DFT results

Compound; Symmetry; Method; Result
Ga2Pt8Si; C2/m; r2SCAN; "interband contribution to ε2 at 0.5 eV 84; interband contribution to ε2 at 0.75 eV 58; interband contribution to ε2 at 1 eV 50; interband contribution to ε2 at 1.25 eV 35; interband contribution to ε2 at 1.5 eV 30; interband contribution to ε2 at 2 eV 23"
Al5RhMg; P4/mmm; r2SCAN; "interband contribution to ε2 at 0.5 eV 32; interband contribution to ε2 at 0.75 eV 50; interband contribution to ε2 at 1 eV 41; interband contribution to ε2 at 1.25 eV 44; interband contribution to ε2 at 1.5 eV 48; interband contribution to ε2 at 2 eV 37"
In2Ag3Sr2; Cmcm; r2SCAN; "interband contribution to ε2 at 3 eV 11; interband contribution to ε2 at 5 eV 3.1"
Zn6Au2Pd; C2/m; r2SCAN; "interband contribution to ε2 at 0.5 eV 64; interband contribution to ε2 at 0.75 eV 44; interband contribution to ε2 at 1 eV 34; interband contribution to ε2 at 1.25 eV 24; interband contribution to ε2 at 1.5 eV 21; interband contribution to ε2 at 2 eV 23"